Task: estimate the r²SCAN+U+rVV10 result for RuCu2TlCl8 (P-1, No. 2).
Answer: EFG Vzz (Tl) -10.8 ×10²¹ V/m², (Vxx − Vyy)/Vzz at the Tl site 0.26, EFG Vzz (Cu) -5.74 ×10²¹ V/m², (Vxx − Vyy)/Vzz at the Cu site 0.32, magnitude of the Cu quadrupole coupling constant 30.6 MHz and position of the highest-frequency peak in the copper NQR spectrum 15.5 MHz

Q: What does DFT-r2SCAN give for Zr4CoZn (P4/mcc)?
A: The ωp is 2.73 eV, the rms Fermi velocity ⟨v_F²⟩^(1/2) is 2.05 ×10⁵ m/s, the product of resistivity and mean free path is 14.9 ×10⁻¹⁶ Ω m², the minimum unscreened plasma frequency is 2.61 eV, the largest principal value of ωp is 2.95 eV and the ρλ product along the best axis is 12.4 ×10⁻¹⁶ Ω m².